bare (111) surface of cubic bixbyite In$_2$O$_3$, surface In atom (bonded to 5 O, and to Cl of the adsorbate; 0.8 Å below the adsorbate-free surface's top heavy atom) beside reacted HfCl4 (split into Cl3Hf (on In and O) and Cl (on In)), adsorbed at an areal density of 0.56/nm²; r²SCAN+rVV10 (remark: other products may be lower); shortest In–O bond length 2.12 Å; longest In–O bond 2.23 Å; d(In–Cl_ads) 2.82 Å
ligand-exchange pathway from Mo(CH$_2$CHCH$_2$)$_4$ + AlH$_3$ to MoH(CH$_2$CHCH$_2$)$_3$ + AlH$_2$(CH$_2$CHCH$_2$) in the gas phase; ωB97X-D3(BJ); entropy of the singlet transition state for step 1 of 2 relative to the separated reactants at 298 K and 1 bar -131.8 J/(mol K); ZPE correction to the TS enthalpy relative to the isolated reactants (singlet surface, step 1 of 2) 3.4 kJ mol⁻¹
amorphous 2:3:1 indium-gallium-zinc oxide, In atom (with a share of the trapped electrons; neighbours O at 2.08, 2.12, 2.12 and 2.36 Å; nearest metal Zn at 2.53 Å; 2.2 Å from the defect) at an O vacancy with one H 2.9 Å away (charge -1; as H on metal; the missing O was bonded to 2 In and 2 Ga; the metals nearest to the vacant site are Zn at 0.9 Å, In at 2.2 Å, In at 2.4 Å, Ga at 2.6 Å and Zn at 3.4 Å); HSE06 ΔSCF on r²SCAN geometries (remark: not checked against measurements; a learned potential made the glass; metals trap two of the electrons, and in HSE06 such forms are almost never as stable as charge +1; without the cell's charged background, about 0.2 eV higher per unit of positive charge); XPS chemical shift ΔE$_b$ of the In 3d level relative to its mean in the defect-free film -0.58 eV
α-cristobalite SiO$_2$(101) with 4.9 single Si-OH groups per nm², reaction O-AlEt2* + O3 → O-AlEt(OOOEt)* (oxidant's insertion; following O-H* + AlEt3 → O-AlEt2* + C2H6; the grafted Al is bonded to one O and one OH of the surface), 1.63 nm² supercell; rev-vdW-DF2//r²SCAN+rVV10 (remark: not checked against measurements); E$_{rxn}$ (product vs. separated reactants) -3.56 eV; reaction energy at the most stable site found, from separated reactants to product -3.80 eV
bare Ru(0001), N atom (in C2H6N; bonded to 2 C, and to 2 Ru of the surface) of reacted Ta(NMe2)5 (split into C8H24N4Ta (on Ru) and C2H6N (on Ru)), coverage 0.99 per nm²; PBEsol ΔSCF on r²SCAN+rVV10 geometries (remark: not checked against measurements; other products may be lower); core-level N 1s binding-energy shift (relative to N bonded to 2 C and Ta in gaseous Ta(NMe2)5, a mean over 5 such atoms, after adding the adsorbate-free surface's work function) 0.88 eV
α-alumina, La$_{\mathrm{Al}}$-Mg$_{\mathrm{Al}}$ pair, charge 0, spin 1/2, about C1 symmetry, nucleus: Mg with 6 O at 1.89 to 2.27 Å, part of the defect, 2.27 Å from the atom with the most spin; DFT-HSE06 (remark: the isotropic part lacks core polarization); ²⁵Mg principal hyperfine coupling constant of smallest magnitude 2.82 MHz; intermediate-magnitude principal value of the ²⁵Mg hyperfine tensor 2.97 MHz; principal value of A(²⁵Mg) with the greatest magnitude 3.29 MHz
aqueous conversion of [Fe(C10H12N2O8)]²⁻ (distorted octahedral, quintet, ligand bound by 2 amine N and 4 carboxyl O) to [Fe(C10H12N2O8)(H2O)]²⁻ (octahedral, quintet, ligand bound by 2 amine N and 3 carboxyl O), balanced by liquid water; ligand, in any protonation state: ethylenediaminetetraacetate; ωB97M-V/SMD//B3LYP-D4 with no outer waters (remark: not checked against measurements); ΔG°(25 °C) 19.5 kJ mol⁻¹
Ge (germanium), P$_{\mathrm{Ge}}$-P$_{\mathrm{Ge}}$ pair, total magnetization (μB): 1 for q = +1, 0 for q = 0; r²SCAN + one-dimensional multiphonon theory with HSE06 coupling (remark: the pair isn't bound at some charges; from an extrapolated curve; other routes probably dominate; such values missed their lab check badly, and real capture can be far faster); direct non-radiative multiphonon capture cross-section for electrons at room temperature, defect initially in charge state +1 3.3e-14 cm²